SiC (F4̄3m, No. 216), fluorine on the carbon sublattice at the C-core 90° Shockley partial dislocation, Burgers vector 1/6⟨112⟩, line along ⟨110⟩, glide plane (111), core structure: glide set, with the double-period reconstruction, one defect per 12.3 Å of line; HSE06 on r²SCAN geometries (remark: the same calculation in r2SCAN missed its lab check in Si); defect–dislocation binding energy at E_F = E_V + 0.55 eV, positive for attraction 2.26 eV; defect–dislocation binding energy at E_F = E_V + 2.23 eV, positive for attraction 3.49 eV